With r²SCAN+rVV10, we obtain for the (100) surface of polar orthorhombic (Pmn21) HfO2 (with water at a chemical potential of -1.5 eV from a free molecule's energy at 0 K, lowest termination found) (remark: not checked against measurements) a surface energy of 2.21 J/m² and a water coverage of 0 H2O per nm².

With r²SCAN+rVV10, we obtain for the (101) surface of non-polar orthorhombic (Pbcn) Hf0.5Zr0.5O2 (with water at a chemical potential of -1.5 eV from a free molecule's energy at 0 K, lowest termination found) (remark: not checked against measurements) a surface energy of 1.79 J/m² and a water coverage of 0 H2O per nm².

With r²SCAN+rVV10, we obtain for the (211) surface of antipolar orthorhombic (Pbca) ZrO2 (long axis a, with water at a chemical potential of -1.0 eV from a free molecule's energy at 0 K, lowest termination found) (remark: this method missed its lab check) a surface energy of 1.13 J/m².

With r²SCAN+rVV10, we obtain for the (210) surface of brookite (Pbca) TiO2 (long axis a, with water at a chemical potential of -1.0 eV from a free molecule's energy at 0 K, lowest termination found) (remark: not checked against measurements) a surface energy of 1.13 J/m² and a water coverage of 0 H2O per nm².